Computed values

With BLYP, we obtain for HfWTi₂Si₄ [Pm] (remark: doubtful: it includes the strain energy of another functional's geometry) a formation energy from the elements of -0.3 eV atom⁻¹.

With PBE+D3(BJ), we obtain for In₂GeSiO₇ [Cm] (remark: doubtful: it includes the strain energy of another functional's geometry) a formation energy from the elements of -1.9 eV atom⁻¹.

Calculations on hexagonal perovskite NaBa₃Ru₂O₉ with GGA-PBE (remark: not the ground state) yield a formation energy from the elements of -1.9 eV atom⁻¹.

Calculations on cubic perovskite LaScO3 [Pm-3m] with GGA-PBEsol yield a formation energy from the elements of -3.4 eV atom⁻¹.

Calculations on BiIn₂GaO₆ [R3] with LDA yield a formation energy from the elements of -1.9 eV atom⁻¹.

Calculations on Y₄As₂S₃ [P6̄m2] with MACE-MPA-0+D3(BJ) (machine-learned potential) yield a formation energy from the elements of -1.6 eV atom⁻¹.

Calculations on CdZnTe₂ [P3m1] with PBE+D3 (remark: doubtful: it includes the strain energy of another functional's geometry) yield a formation energy from the elements of -0.4 eV atom⁻¹.

With LAK, we obtain for Cu4SeTe3 [P4mm] (remark: doubtful: it includes the strain energy of another functional's geometry) a formation energy from the elements of 0.0 eV atom⁻¹.